Simulation summary

HSE06 hybrid DFT run on tetragonal Mg₂AgAlS₄ (100) (space group No. 121), 11.3 Å film finished: EA = 4.4 eV
SCAN+rVV10 run on monoclinic LuH₂O₂Cl (010) (space group No. 11), 3.5 Å film finished: EA = 1.7 eV
HSE06 hybrid DFT run on tetragonal Be₂SnGeP₄ (100) (space group No. 82), 10.5 Å film (remark: doubtful: the cells may differ in a second way, such as a distortion that only some of them made, so their differences needn't come from the stated change) finished: EA = 4.0 eV
HSE06+D3 run on monoclinic ordered PtS₀.₇₅Se₁.₂₅ (space group No. 8), sheet, 1 layer (remark: doubtful) finished: EA = 4.0 eV